Computed values

- amorphous SiO₂ surface with an OH density of 4.1 nm⁻², reaction Ru(tmm)(CO)3 → Ru(tmm)(CO)2* + CO (Ru(tmm)(CO)3 = tricarbonyl(trimethylenemethane)ruthenium) at a full inhibitor layer of (dimethylamino)dimethyl(octyl)silane (bound by SiMe2(nOct)(NMe2) + H* → SiC10H23* + C2H7N; 2.8 per nm²), supercell area of 1.45 nm²: optB88-vdW//r2SCAN+rVV10 (remark: not checked against measurements; from a constrained structure, not a true saddle; one patch of a glass that a learned potential made; the slab has a lower form) apparent activation energy relative to the separated reactants 3.45 eV, surface reaction barrier starting from the adsorbed state 4.50 eV, shift of the transition-state energy by the inhibitor, inhibited less uninhibited surface, each at its best site 2.74 eV
- bare Ru(0001) surface, reaction Ru(acac)2(CO)2 → Ru(acac)2(CO)* + CO* (Ru(acac)2(CO)2 = bis(acetylacetonato)dicarbonylruthenium) at a full inhibitor layer of bis(dimethylamino)dimethylsilane (bound by SiMe2(NMe2)2 → SiC6H17N2* + ½ H2; 1.9 per nm²), less one molecule per cell,, cell footprint 1.57 nm², gas pressure set to 10 Pa: transition-state theory on r2SCAN+rVV10 (remark: not checked against measurements; with estimated vibrations) kB T² d ln k/dT for the reaction from the adsorbed state at 250 °C 0.13 eV, log10 of the first-order pre-exponential factor for reaction of the adsorbed species in s⁻¹ at 250 °C 13.1, log k (base 10, k in s⁻¹) for the surface reaction from the adsorbed state at 250 °C 11.8, base-10 logarithm of the reverse rate coefficient in s⁻¹ at 250 °C 7.9, log10 of the forward rate per site in s⁻¹ at 250 °C, ignoring the reverse reaction 4.1
- bare Cu(111) surface, reaction [C4H9S]* + SiH3(NSi2H6) → NSi2H6* + [C4H9S]SiH3 at a full inhibitor layer of butanethiol (bound by BuSH → C4H9S* + ½ H2; 6.1 per nm²), cell footprint 1.48 nm², gas pressure set to 10 Pa: transition-state theory on rev-vdW-DF2//r2SCAN+rVV10 (remark: not checked against measurements; a surface atom is drawn up, over an unknown barrier; from a constrained structure, not a true saddle; the final products' energy is unknown; with estimated vibrations) log10 of the site-normalized net reaction rate in s⁻¹ at 150 °C, with competing channels neglected -57.8, log10 of the site-normalized net reaction rate in s⁻¹ at 250 °C, with competing channels neglected -47.2, log10 of the site-normalized net reaction rate in s⁻¹ at 350 °C, with competing channels neglected -39.9
- bare TiN(100), inhibitor layer of tris(dimethylamino)(methyl)silane (bound by SiMe(NMe2)3 → SiC7H20N3* + ½ H2), 1.78 nm² cell, 0.6 molecules per nm²: r2SCAN+rVV10 (remark: its electronic state is in doubt; this layer may not form) mean d(C-Ti) of the bonds to the surface 2.21 angstrom, mean d(N-Ti) of the bonds to the surface 2.44 angstrom, mean net Bader charge of the largest adsorbed fragment per molecule -0.61 e, change in cell dipole moment relative to the uninhibited surface, positive with the positive end outward 0.37 e Å
- bare W(110) surface, reaction [C3H5O]* + MoCl5 → Cl* + [C3H5O]MoCl4 at a full inhibitor layer of acetone (bound by acetone → C3H5O* + ½ H2; 4.7 per nm²), cell footprint 1.48 nm², gas pressure set to 10 Pa: transition-state theory on rev-vdW-DF2//r2SCAN+rVV10 (remark: not checked against measurements; each molecule is taken to wait as the bound ion; from a constrained structure, not a true saddle; the adsorbed precursor is ionized, so this holds only at about one per cell; the top may be a constrained point on the way into the layer; with estimated vibrations) kB T² d ln k/dT for the reaction from the adsorbed state at 400 °C 1.39 eV, log k (base 10, k in s⁻¹) for the surface reaction from the adsorbed state at 400 °C 1.7
- Si0.5Ge0.5(100)-(2×1), with one H on each dimer atom, reaction Ge-H* + Ru(EtCp)2 → Ge-Ru(EtCp)* + EtCpH (Ru(EtCp)2 = bis(ethylcyclopentadienyl)ruthenium), 1.22 nm² cell, gas at 10 Pa: transition-state theory on optB88-vdW//r2SCAN+rVV10 (remark: r2SCAN+rVV10 missed its lab check on sticking probabilities; one random arrangement of the alloy) kB T² d ln k/dT for the reaction from the adsorbed state at 250 °C 1.74 eV, log k (base 10, k in s⁻¹) for the surface reaction from the adsorbed state at 250 °C -4.1, base-10 logarithm of the reverse rate coefficient in s⁻¹ at 250 °C 7.6, log10 of the reaction probability per surface collision at 250 °C -14.4
- amorphous HfO₂ surface with an OH density of 6.7 nm⁻², reaction O-H* + HfCpCl3 → O-Hf(C5H5)Cl2* + HCl (HfCpCl3 = trichloro(cyclopentadienyl)hafnium) at a full inhibitor layer of (dimethylamino)trimethylsilane (bound by SiMe3(NMe2) + H* → SiC3H9* + C2H7N; 2.5 per nm²), cell footprint 1.19 nm², gas pressure set to 10 Pa: transition-state theory on optB88-vdW//r2SCAN+rVV10 (remark: not checked against measurements; from a constrained structure, not a true saddle; one patch of a glass that a learned potential made; with estimated vibrations) kB T² d ln k/dT for the reaction from the adsorbed state at 250 °C 1.45 eV, log10 of the reaction probability per surface collision at 250 °C -12.7
- clean (001) surface of C54-type TiSi₂, MoCl5 adsorbed on a full inhibitor layer of bis(dimethylamino)dimethylsilane (bound by SiMe2(NMe2)2 → SiC4H12N* + C2H6N*; 1.3 per nm²), less one molecule per cell,, supercell area of 1.57 nm²: optB88-vdW//r2SCAN+rVV10 (remark: not checked against measurements; its electronic state is in doubt; the slab has a lower form) molecular adsorption energy (negative if bound) -7.40 eV
- Si(110) at 1 ML H coverage (one H on every top-layer Si), reaction Ru(tmm)(CO)3 → Ru(tmm)(CO)2* + CO (Ru(tmm)(CO)3 = tricarbonyl(trimethylenemethane)ruthenium), supercell area of 1.25 nm²: r2SCAN+rVV10 (remark: this method missed its lab check on barriers) surface reaction barrier starting from the adsorbed state 1.83 eV, apparent activation energy relative to the separated reactants 1.46 eV
- O-precovered Mo(110) (θ = 0.5 ML, threefold hollows, 2×1 structure), reaction MoO2Cl2 → MoOCl2* + O* at a full inhibitor layer of butanethiol (bound by BuSH → C4H9S* + ½ H2; 5.0 per nm²), less one molecule per cell,, cell footprint 1.82 nm², gas pressure set to 10 Pa: transition-state theory on optB88-vdW//r2SCAN+rVV10 (remark: not checked against measurements; from a constrained structure, not a true saddle; the inhibitors move aside, over an unknown barrier; the product can fall back, so it assumes a further step that takes 1 s; the reference layer relaxed to a lower form; the top may be a constrained point on the way into the layer; with estimated vibrations) log10 of the site-normalized net reaction rate in s⁻¹ at 250 °C, with competing channels neglected -2.2, log10 of the site-normalized net reaction rate in s⁻¹ at 400 °C, with competing channels neglected -4.5, log10 of the site-normalized net reaction rate in s⁻¹ at 550 °C, with competing channels neglected -6.2
- amorphous WO₃ with 4.1 × 10¹⁴ OH/cm² (model of W native oxide), reaction [C2H3O2]* + MoCl5 → Cl* + [C2H3O2]MoCl4 at a full inhibitor layer of acetic acid (bound by AcOH + OH* → C2H3O2* + H2O; 3.4 per nm²), less one molecule per cell,, supercell area of 1.46 nm²: optB88-vdW//r2SCAN+rVV10 (remark: not checked against measurements; from a constrained structure, not a true saddle; one patch of a glass that a learned potential made) apparent activation energy relative to the separated reactants 0.10 eV, surface reaction barrier starting from the adsorbed state 1.25 eV
- amorphous InGaZnO₄ surface with an OH density of 6.9 nm⁻², tricarbonyl(trimethylenemethane)ruthenium adsorbed on a full inhibitor layer of aniline (bound by aniline + OH* → C6H6N* + H2O; 4.3 per nm²), supercell area of 1.16 nm²: rev-vdW-DF2//r2SCAN+rVV10 (remark: not checked against measurements; one patch of a glass that a learned potential made; the slab has a lower form) molecular adsorption energy (negative if bound) -0.45 eV
- bare Pt(111) surface, reaction Hf(OiPr)4 → Hf(OiPr)3* + OiPr* (Hf(OiPr)4 = tetraisopropoxohafnium), supercell area of 1.67 nm²: rev-vdW-DF2//r2SCAN+rVV10 (remark: r2SCAN+rVV10 missed its lab check on barriers; its electronic state is in doubt; the saddle may be that of another motion) surface reaction barrier starting from the adsorbed state 0.74 eV, apparent activation energy relative to the separated reactants -1.54 eV
- pristine cubic TaN(100), distorted, reaction pyridine → C5H4N* + H* (by C-H scission, with the H going to the surface's N), cell footprint 1.54 nm², gas pressure set to 10 Pa: transition-state theory on r2SCAN+rVV10 (remark: this method missed its lab check on sticking probabilities; a structure isn't fully relaxed; the ideal slab's distortion is peculiar to this cell; the product can fall back, so it assumes a further step that takes 1 s; with estimated vibrations) log10 of the site-normalized net reaction rate in s⁻¹ at 150 °C, with competing channels neglected -12.3, log10 of the site-normalized net reaction rate in s⁻¹ at 250 °C, with competing channels neglected -9.8, log10 of the site-normalized net reaction rate in s⁻¹ at 350 °C, with competing channels neglected -8.0, log10 of the site-normalized net reaction rate in s⁻¹ at 450 °C, with competing channels neglected -6.8
- NH₂/NH-terminated amorphous Si₃N₄ (4.3 NH₂/nm², 4.3 NH/nm²), reaction [C6H5O]* + HfCl4 → Cl* + [C6H5O]HfCl3 at a full inhibitor layer of phenol (bound by phenol → C6H5O* + H*; 1.7 per nm²), less one molecule per cell,, supercell area of 1.16 nm²: ωB97M-V//r2SCAN+rVV10 (remark: not checked against measurements; an unconfirmed saddle; its edge-sharing tetrahedra may be unusually reactive; one patch of a glass that a learned potential made; the slab has a lower form) apparent activation energy relative to the separated reactants 0.08 eV, surface reaction barrier starting from the adsorbed state 2.22 eV
- bare NiSi(010), in the setting Pnma, whose b is the shortest axis, tricarbonyl(trimethylenemethane)ruthenium adsorbed on a full inhibitor layer of butanethiol (bound by BuSH → C4H9S* + H*; 4.4 per nm²), 1.13 nm² cell: transition-state theory on optB88-vdW//r2SCAN+rVV10 (remark: not checked against measurements; the slab has a lower form; with estimated vibrations) Arrhenius desorption activation energy of the intact molecule at 250 °C 0.65 eV, decadic logarithm of the molecular desorption rate constant in s⁻¹ at 150 °C 9.8, decadic logarithm of the molecular desorption rate constant in s⁻¹ at 250 °C 11.3, decadic logarithm of the molecular desorption rate constant in s⁻¹ at 350 °C 12.3